DFT results

With r²SCAN, we obtain for cubic intermetallic Ba₃Li (Fm3̄m) (remark: doubtful: it includes the strain energy of another functional's geometry) an alloy formation energy referenced to the Im3̄m phases of barium and lithium of 121.9 meV atom⁻¹.
With GGA-PBE, we obtain for cubic intermetallic BaLi₃ (Fm3̄m) (remark: doubtful: it includes the strain energy of another functional's geometry) an alloy formation energy referenced to the Im3̄m phases of barium and lithium of 117.7 meV atom⁻¹.